First-principles data

When WTaAl6 (C2/m) is calculated with GGA-PBE, the mean bond length between the W site and its 12 nearest neighbours is 2.796 angstrom.